SevenNet-0 (machine-learned potential) predicts that SrBe2PAs (space group I4mm) has a bulk modulus K of 67 GPa. HSE predicts that RhGeO4 (space group Cmmm) has a bulk modulus K of 267 GPa. PET-OMat-S (machine-learned potential) predicts that Sc2ZrMg (space group Pmm2) has a bulk modulus K of 52 GPa. PET-OMat-S (machine-learned potential) gives PtAl4Ge (space group P4/mmm) a bulk modulus K of 86 GPa. PET-MAD-S 1.6 (machine-learned potential) gives Ca2HgSSe2 (space group Cmc21) a bulk modulus K of 42 GPa. GGA-PBEsol gives CaAuO2 (space group C2/m) a bulk modulus K of 103 GPa. MACE-MPA-0 (machine-learned potential) predicts that V6RuMo (space group Amm2) has a bulk modulus K of 234 GPa. GGA-PBEsol predicts that Sr4BiTe2Br (space group I4/mmm) has a bulk modulus K of 31 GPa. PET-OMAD-S (machine-learned potential) gives Ba3Mg2ZnCu6 (space group C2/m) a bulk modulus K of 38 GPa. MACE-MPA-0 (machine-learned potential) gives Sc2MnOs2Sn (space group P-3m1) a bulk modulus K of 147 GPa. GGA-PBEsol predicts that WNb2AlC2 (space group P3m1) has a bulk modulus K of 229 GPa. MACE-MPA-0 (machine-learned potential) gives Nb2PtSi2 (space group Immm) a bulk modulus K of 251 GPa. GGA-PBEsol predicts that Zn2SnSiSb2P2 (space group P1) has a bulk modulus K of 64 GPa. GGA-PBEsol gives BeZn4S4Se (space group R3m) a bulk modulus K of 78 GPa. PET-OMat-S (machine-learned potential) predicts that Hf3Pt2Au (space group P4/mmm) has a bulk modulus K of 164 GPa. GGA-PBEsol predicts that KTaN2 (space group I-42d) has a bulk modulus K of 57 GPa.